| Crystal | System | Method | Remark | Oxygen-17 quadrupolar coupling C_Q [MHz] |
|---|---|---|---|---|
| gallium zinc oxide (amorphous, 2 Ga per 1 Zn) | O atom (bonded to 2 Ga and 1 Zn; 2.88 Å from the defect) at an O vacancy holding one H (charge -1; as H on metal; the missing O was bonded to 3 Ga; nearest metals Ga at 1.5 Å, Ga at 2.0 Å, Zn at 2.7 Å, Ga at 2.8 Å and Zn at 3.4 Å) | LAK on r2SCAN geometries | such values missed their lab check; a learned potential made the glass; metals trap two of the electrons | 4.21 |
| indium gallium oxide (amorphous, 1 In per 2 Ga) | O atom (bonded to 2 In and 1 Ga at 1.80 to 2.11 Å), pristine structure from quench run 8 | r2SCAN with semicore states | such values missed their lab check; a learned potential made the glass | 6.09 |